Simulation summary

When a C atom (bonded to H and 2 C, and to Ir of the surface; C-C 1.48 to 1.52 Å, C-surface Ir 2.12 Å; one of 3 alike) of intact adsorbed CpH on Ir(111) (clean surface) (surface coverage 0.98 nm⁻²) is calculated with r2SCAN ΔSCF on r2SCAN+rVV10 geometries (remark: not checked against measurements), the core-level C 1s binding-energy shift (relative to C bonded to H and 2 C in gaseous CpH, a mean over 3 such atoms, after adding the adsorbate-free surface's work function) is -0.95 eV, the initial-state part of the C 1s shift (relative to C bonded to H and 2 C in gaseous CpH, a mean over 3 such atoms, after adding the adsorbate-free surface's work function) is 1.97 eV and the final-state (screening) part of the C 1s shift (relative to C bonded to H and 2 C in gaseous CpH, a mean over 3 such atoms, after adding the adsorbate-free surface's work function) is -2.92 eV.